Computed values

Within r2SCAN+rVV10, an m-HfO2 (011) slab in vacuum (P21/c, 8 cation layers) (replacement of 3 O by 2 N at an areal density of 1 per 37 Å² on each face) (remark: not checked against measurements) is found to have an interlayer separation Δz between cation planes 1 and 2 (plane 1 at the surface, two-face average) of 1.347 Å, an interlayer separation Δz between cation planes 2 and 3 (plane 1 at the surface, two-face average) of 2.176 Å, an interlayer separation Δz between cation planes 3 and 4 (plane 1 at the surface, two-face average) of 1.524 Å and an interlayer separation Δz between cation planes 4 and 5 (plane 1 at the surface, two-face average) of 2.148 Å.